First-principles data

## La₃Cu₂BiO₈ (space group P4mm)
r2SCAN meta-GGA results
spin polarization near EF: -1.04 %
largest single-site spin moment (m_max): 0.037 μ_B

## Y₂CoNiO₆ (space group R3̄), neutral vacancy on the cobalt sublattice, 40-atom cell, from the pure elements
DFT (PBEsol) results
remark: doubtful
E_form: 2.07 eV

## TiMo₂Ge₆ (space group C222), neutral vacancy on the molybdenum sublattice, 36-atom cell, from the pure elements
MACE-MPA-0 (machine-learned potential) results
E_form: 1.53 eV

## FeCo₂Ni₂ (space group R3m), (112̄0) face, 6.1 Å film
DFT-LDA results
net magnetization: 1.52 Bohr magnetons per atom

## Ru₄AuAl₅ (space group P4/mmm), (110) face, 4.3 Å film
r2SCAN meta-GGA results
surface energy: 2.18 J m⁻²

## Sn₅Te₇ (space group P3̄m1), indium-for-tin substitution (site 2 of 3), 1 in 15
r2SCAN+rVV10 results
average DOS within approximately ±0.4 eV of the Fermi level: 0.449 states/eV per atom

## Sc₃Ir₂Sn (space group P4/mmm), neutral oxygen at an interstitial site, 24-atom cell, from the pure elements
DFT (PBEsol) results
E_form: -3.30 eV

## Ni₄Zn (space group R3̄m), neutral vacancy on the zinc sublattice, 35-atom cell, Ni-rich
PET-OMat-S (machine-learned potential) results
E_form: 0.64 eV

## MgZn2S3 (space group Imm2), (010) surface, 5.8 Å film
HSE06 hybrid DFT results
avg. NN distance rNN: 2.302 Å
z_max − z_min of the slab's atomic positions: 4.155 Å
closest atom–atom distance: 2.266 Å

## CdSnO₃ (cadmium metastannate) (space group R3c)
PBEsol+D3 results
mean atomic volume: 12.6 A^3/atom

## Bi₄Sb₂Se₄Te₅ (space group Cm), 2D form, 1 layer
DFT-LDA results
remark: doubtful
ionization energy: 5.33 eV

## GeTe (germanium telluride) (space group C2/m)
r2SCAN+D3(BJ) results
average DOS within approximately ±0.4 eV of the Fermi level: 0.221 states/eV per atom

## NaInSb (space group P1), arsenic-for-antimony substitution (8-fold site), 1 in 12
HSE06 hybrid DFT results
calculated largest gap near EF: 0.283 eV
calculated energy of the lowest unoccupied state relative to the highest occupied state: 0.283 eV

## YSc₂In₃Te₆ (space group C2/m)
r2SCAN meta-GGA results
mean atomic volume: 32.0 A^3/atom

## h-tungsten trioxide (space group P6/mmm), manganese-for-tungsten substitution, 16.7% Mn
DFT-LDA results
calculated energy of the lowest unoccupied state relative to the highest occupied state: 0.000 eV

## Ba₃AlN₃ (space group P6₃/m), (112̄0) face, 8.0 Å film
r2SCAN meta-GGA results
WF: 2.27 eV

## CoPTe (space group P2₁/c), (010) face, 11.5 Å film
DFT-LDA results
WF: 4.99 eV

## HfZrCN (space group P3m1)
PET-OMat-S (machine-learned potential) results
remark: without LO-TO splitting
ω_max(Γ): 677 cm-1

## CuV₂F₁₂, oxygen-for-fluorine substitution (site 6 of 6) in a sheet, 8.33% O
DFT (PBEsol) results
total magnetic moment per cell: 2 μ_B
largest single-site spin moment (m_max): 1.001 μ_B

## Y6GeTe3Se2 (space group C2/m), (010) surface, 18.6 Å film
r2SCAN meta-GGA results
avg. NN distance rNN: 2.887 Å
z_max − z_min of the slab's atomic positions: 17.25 Å
closest atom–atom distance: 2.732 Å

## YBiSb₄O₈BrCl (space group I4mm)
DFT (PBEsol) results
hole eff. mass (directional harmonic avg.): 0.705 m_0
G_VRH: 43.82 GPa
isotropic Young's modulus in the Voigt–Reuss–Hill (VRH) scheme: 111.3 GPa
ω_max(Γ) of the simulation cell: 529.9 cm-1
E_mix (ref. Bi₂Sb₄O₈BrCl and Y₂Sb₄O₈BrCl, both I4/mmm): 3.240 meV atom⁻¹
Poisson's ratio (Hill): 0.270

## Hf4S2Se5Te (space group Pm), neutral Se vacancy (site 2 of 5), 48-atom cell
HSE06+D3(BJ) results
remark: doubtful
total magnetic moment per cell: 0.500 μ_B
largest single-site spin moment (m_max): 0.061 μ_B

## InAlAsSb (space group Pmn2₁), (110) face, 3.7 Å film
SCAN+rVV10 results
electron affinity (EA): 3.61 eV

## TiTcPtAl (space group F4̄3m)
DFT-LDA results
Poisson's ratio (Hill): 0.285